Computed values

Within DFT-LDA, the (100) face of monoclinic CoGe (11.4 Å thin film) is found to have a density of states within about 0.2 eV of the Fermi level of 0.724 states/eV per atom.
Within PW91, vacancy-ordered double perovskite Rb2SnBr6 [Fm-3m] is found to have a calculated band gap of 1.22 eV.